DFT results

[ωB97M-V/C-PCM//B3LYP-D4] Ga–P bond cleavage in Ga(OH)2(H2O)-PH2 (GaP cluster model) by acetic acid in aqueous solution, 3 additional explicit H₂O, etchant at 1 mol L⁻¹, path starting with binding of the new group at the metal center (remark: this method missed its lab check; in ωB97M-V/SMD it lies below a neighboring minimum, so is no barrier from that side; includes the metal's uptake of water; the metal may hold too few waters): G(TS3, Ga-P breaking) − ΣG(isolated reactants) at 25 °C = -12.8 kJ mol⁻¹